When an In atom (bonded to 5 O; 3.30 Å from the defect) at interstitial H (charge -1; as H on metal; nearest metals Ga at 1.6 Å, In at 1.8 Å, Ga at 3.3 Å, In at 3.3 Å and In at 3.5 Å) in amorphous In-Ga oxide (In:Ga = 1:1) is calculated with LAK on r2SCAN geometries (remark: such values missed their lab check, which had only other elements; a learned potential made the glass; usually not the lowest form at this charge; includes a lasting rearrangement of the glass), the ¹¹⁵In quadrupole coupling C_Q (eQV_zz/h) is 345 MHz.
When the lithium platinum antimonide Li2PtSb (F-43m) (r2SCAN structure) is calculated with HSE06 + Boltzmann transport with a constant relaxation time (remark: the same calculation in r2SCAN missed its lab check on Hall coefficients for a constant mean free path), the ordinary low-field Hall coefficient RH at 295 K (negative for electrons) is 2.27 ×10⁻¹⁰ m³/C.
We ran rev-vdW-DF2 on lone antimony adatom on suspended monolayer 1H-TaS2 with one oxygen dopant replacing an S atom of the upper face (remark: the same calculation in r2SCAN+rVV10 missed its lab check) and found that its relative energy of the permeation transition state (reference: isolated atom) is 2.06 eV, its energy at the through-sheet saddle point with respect to bulk antimony is 4.98 eV and its transition-state energy for passing through the sheet, relative to an adatom on the pristine sheet is 4.52 eV.
When the initially clean (10-10) surface of GaN after 3.0 N per nm² have each been replaced by 3 Cl (0.99 nm² cell) is calculated with rev-vdW-DF2//r2SCAN+rVV10 (remark: a rebuilt layer, which a real surface needn't reach), the ΔV_vac relative to the unmodified surface, referenced to the bulk-like potential in the slab interior is 0.91 eV.